Formula; System; Theory; Remark; Result
CH₂CC(O)CHCCC* + O* -> CHCC(O)CHCCC* + OH* on Ir (211); -; rev-vdW-DF2; "this method missed its lab check; a much lower path may exist"; activation barrier from reactants adsorbed at infinite separation 2.17 eV
aqueous conversion of [SiO(H2SiO4)(OH)2]²⁻ (tetrahedral, singlet, ligand bound by 1 O, protonated at O ×2) to [Si(H2SiO4)(OH)4]²⁻ (trigonal bipyramidal, singlet, ligand bound by 1 O, protonated at O ×2); "balanced by liquid water; ligand, in any protonation state: silicate"; LC-ωPBE-D3(BJ)/SMD//B3LYP-D4 with no outer waters; not checked against measurements; standard-state Gibbs free energy change (25 °C) 24.4 kJ/mol